DFT results

formula  case  theory  remark  log10 of the rate constant of the reaction from the adsorbed state in s⁻¹ (250 °C)
amorphous HfO$_{2}$ film surface with an areal OH density of 6.7/nm²  reaction O-H* + HfCl4 → O-HfCl3* + HCl at a full inhibitor layer of phenylphosphonic acid (bound by PhPO3H2 + OH* → PC6H5O3* + H* + H2O; 3.3 per nm²), less one molecule per cell,, supercell area 1.19 nm², p$_{gas}$ = 10 Pa  transition-state theory on ωB97M-V//r2SCAN+rVV10  not checked against measurements; from a constrained structure, not a true saddle; one patch of a glass that a learned potential made; the true top may be higher; with estimated vibrations  -0.1
bare W(110)  reaction C8H18O3P* + H2O → OctPO3H2 + OH* at a full inhibitor layer of octylphosphonic acid (bound by OctPO3H2 → PC8H18O3* + ½ H2; 5.4 per nm²), 1.48 nm² cell, gas at 10 Pa  transition-state theory on rev-vdW-DF2//r2SCAN+rVV10  r2SCAN+rVV10 missed its lab check on layers' densities and losses; with estimated vibrations  8.5
methylated a-SiO$_{2}$ slab modeling SiOCH, bearing 2.8 Si-CH$_{3}$ groups and 1.4 OH groups per nm²  reaction O-[C3H9Si]* + Mn(iPr-amd)2 → O-Mn(iPr-amd)* + [C3H9Si]iPr-amd (Mn(iPr-amd)2 = bis(N,N'-diisopropylacetamidinato)manganese) at a full inhibitor layer of (dimethylamino)trimethylsilane (bound by SiMe3(NMe2) + H* → SiC3H9* + C2H7N; 0.7 per nm²), supercell area 1.45 nm², p$_{gas}$ = 10 Pa  transition-state theory on rev-vdW-DF2//r2SCAN+rVV10  not checked against measurements; one patch of a glass that a learned potential made; the slab may have a lower form; with estimated vibrations  -12.4
pristine Ru(0001)  reaction [C5H14NSi]* + Ru(EtCp)2 → EtCp* + [C5H14NSi]Ru(EtCp)* (Ru(EtCp)2 = bis(ethylcyclopentadienyl)ruthenium) at a full inhibitor layer of (dimethylamino)trimethylsilane (bound by SiMe3(NMe2) → SiC5H14N* + ½ H2; 1.9 per nm²), supercell area 1.57 nm², p$_{gas}$ = 10 Pa  transition-state theory on optB88-vdW//r2SCAN+rVV10  not checked against measurements; from a constrained structure, not a true saddle; with estimated vibrations  -31.2